{"formula": "Rb2MgSe2", "sg": "Ibam, orthorhombic", "xc": "r2SCAN+rVV10 shifted to the HSE06 gap", "refractive index n_a at 589 nm": 2.00, "n (E ∥ b, λ = 589 nm)": 1.99, "refractive index at 589 nm for light polarized along c": 2.02}
{"formula": "Ba2MnTiO6", "sg": "Fm-3m, cubic", "xc": "hybrid DFT (HSE06)", "calculated band-gap energy [eV]": 2.82}
{"formula": "Rb3NpCl7", "sg": "Cm", "xc": "hybrid DFT (HSE06)", "calculated band-gap energy [eV]": 2.96}
{"formula": "chloryl fluoride", "sg": "Cc, monoclinic", "xc": "DFT (r2SCAN)", "r2SCAN band gap before spin-orbit correction [eV]": 4.02}